| Compound | Symmetry | Method | Result |
|---|---|---|---|
| Zn4Se3Cl2 | P21 | r2SCAN+rVV10 | volumetric mass density 4.60 g/cm³; energy above the convex hull of competing phases 43 meV/atom; cohesive energy per atom 2.92 eV atom⁻¹ |
| Pd2Te3 | R-3c | r²SCAN | volumetric mass density 7.93 g/cm³; energy above the convex hull of competing phases 49 meV/atom; cohesive energy per atom 3.30 eV atom⁻¹; total DOS at the Fermi energy 0.49 per eV per atom |
| Rb3Zr2I7 | P-1 | r2SCAN+rVV10 | volumetric mass density 4.62 g/cm³; energy above the convex hull of competing phases 27 meV/atom; cohesive energy per atom 3.40 eV atom⁻¹ |
| ordered K2Hg0.5Cd0.5Te | R-3m | r2SCAN+rVV10 | volumetric mass density 4.32 g/cm³; energy above the convex hull of competing phases 100 meV/atom; cohesive energy per atom 2.16 eV atom⁻¹ |